Simulation summary

1. HfB2 in P6/mmm, Mn on B's site: DFT-r2SCAN q<sub>Bader</sub>(Mn) -0.35 e, Mn site moment, m(Mn) 2.70 μB, Ω<sub>rel</sub> 12.5 Å3, minimum Mn-B distance 1.97 Å
2. amorphous In-Ga-O with In:Ga = 1:5, Ga atom (bonded to 5 O; 3.86 Å from the defect) at an O vacancy holding one H (charge +1; as H on metal; the missing O was bonded to 1 In and 2 Ga; nearest metals Ga at 1.7 Å, In at 2.2 Å, Ga at 2.8 Å, Ga at 3.0 Å and Ga at 3.3 Å): DFT-r2SCAN (remark: such values missed their lab check; a learned potential made the glass; includes a lasting rearrangement of the glass; the sign means little, as η is near 1) C_Q (e²qQ/h) of ⁷¹Ga 10.3 MHz, quadrupole asymmetry parameter η 0.92
3. adsorbed CHCHCHCHCC on Rh(100): rev-vdW-DF2 total net Bader charge summed over the adsorbate atoms -0.65 e, Δφ on adsorption at 1.16 nm² per adsorbate -0.60 eV, highest harmonic vibrational frequency of the adsorbate 3042 cm^-1
4. alpha-Al2O3 in R-3c, C on O's site next to C on O's site, charge 0, spin 1, about C1 symmetry, nucleus: C with 1 C at 1.43 Å and 3 Al at 1.97 to 2.05 Å, part of the defect, 1.43 Å from the atom with the most spin: DFT-HSE06 smallest-magnitude principal value of the ¹³C hyperfine tensor 3.69 MHz, intermediate-magnitude principal value of the ¹³C hyperfine tensor -26.5 MHz, A(¹³C) principal value (largest in magnitude) 31.6 MHz, core-polarization contribution to the ¹³C isotropic hyperfine coupling constant -33.0 MHz